Simulation summary

Formula	Space group	System	measured	Theory	Remark	Calculated band gap [eV]
ordered Mg$_{0.25}$Zn$_{0.75}$Se$_{0.5}$Te$_{0.5}$	P3m1	-	-	r2SCAN+D3(BJ)	-	1.33
TaGa$_2$Al	I$\bar{4}$m2	-	-	r2SCAN	-	0.00
Na$_2$CdF$_6$	Fm$\bar{3}$m	-	-	HSE06	doubtful: a missing or small moment may come from starting with too little spin, or none	0.00
La$_4$Sc	R$\bar{3}$m	2 GPa	-	r2SCAN	-	0.00
InHCl	I4/mmm	at 2 GPa	-	HSE06	-	3.26
ordered Cd$_{0.5}$Mg$_{0.5}$S$_{0.25}$Te$_{0.75}$	Pmm2	-	-	r2SCAN+SOC	-	1.57
Mg2Y3Sc	P4/mmm	+3% uniaxial strain along [100]	-	HSE06	-	0.00
Mo$_3$Pb	Pm$\bar{3}$n	-	-	SG4	-	0.00
MgPbHg$_2$S$_4$	I$\bar{4}$2m	-	-	r2SCAN	-	0.98
ordered Ga$_{0.2}$Al$_{0.8}$P	I$\bar{4}$	-	-	DD-PBE0	-	2.30
HgGa$_4$P$_4$S	R3m	-	-	HSE06	-	2.06
bixbyite aluminum oxide	Ia$\bar{3}$	-	Al2O3 (phase not stated): band gap 9.1 eV (single crystal, from linear temperature dependence to 0 K, VUV reflectance)	PBEsol	-	5.31
Ba$_3$SSe$_2$	P$\bar{3}$m1	-	-	HSE06	-	2.87
Rb2CuAuO4	Amm2	-	-	TASK	-	1.14
Sc3In2YN6	P2/m	-	-	HSE06	-	1.84
TeSe$_3$O	P1	+1% (010) biaxial strain	-	r2SCAN50	-	4.45